First-principles data

Sr2AlSbO6 (Cmcm) was studied in r²SCAN, where its atomic volume equals 11.8 Å³/atom.

Within r²SCAN+rVV10, K3Sr2Bi3Se8 (R-3m) is found to have an atomic volume of 30.0 Å³/atom.